Simulation summary

HCHO adsorbed on Ir(111) precovered with 2.5 Me-amd per nm², 1.61 nm² cell, Me-amd: N,N'-dimethylacetamidinate by optB88-vdW//rev-vdW-DF2 (remark: the same calculation in rev-vdW-DF2 missed its lab check on clean surfaces) -> adsorption energy, with more negative values meaning stronger binding -1.12 eV
aniline adsorbed on AlN(10-10), with one F on each top Al and one H on each top N, coverage 1.08 per nm², intact by HSE06-D3//r2SCAN+rVV10 (remark: not checked against measurements) -> Ead (negative values indicate attraction to the surface) -0.92 eV
Si-terminated HfSi(210) slab with SiHI3 adsorbed (bulk axes b < c < a) by RPBE//rev-vdW-DF2 (remark: the same calculation in rev-vdW-DF2 missed its lab check; an adsorbate has partly split; some starts fell apart, so it may be short-lived) -> adsorption energy, with more negative values meaning stronger binding -0.95 eV, reaction energy to form it from the gases HI, SiH4 and H2 -2.76 eV
CH2CCHCCH adsorbed on Al-terminated NiAl(100) by optB88-vdW//rev-vdW-DF2 (remark: the same calculation in rev-vdW-DF2 missed its lab check) -> adsorption energy, with more negative values meaning stronger binding -4.56 eV, ΔEf [CH4(g)/H2(g) reference] 4.68 eV